First-principles data

r²SCAN+rVV10//rev-vdW-DF2 run on CNH2/Ru(0001) (remark: the same calculation in rev-vdW-DF2 missed its lab check) finished: formation energy relative to CH4(g), NH3(g) and H2(g) = 0.50 eV